Simulation summary

compound	space group	case	functional	result	observed
Sr2Ni2SnSi3	Cm	+1.5% uniaxial strain along [100]	DFT-HSE06	volume per atom 19.8 A^3/atom	-
iron cobalt silicide FeCo$_2$Si	P4/mmm	lattice parameters set to FeCo$_2$Ga values	DFT-r2SCAN	magnetization M 1.48 Bohr magnetons per atom	unstrained FeCo2Si (L2_1, Fm-3m): saturation moment per atom = 1.477 μB (10.2 K)